Simulation summary

With GGA-PBEsol, we obtain for Mn diffusion along the Σ13 (510)[001] symmetric tilt grain boundary in fcc Cu (remark: the same calculation in r2SCAN missed its lab check) a ΔE<sub>seg</sub> (reference: most stable solute site in bulk Cu, negative = segregation favored) of -0.41 eV.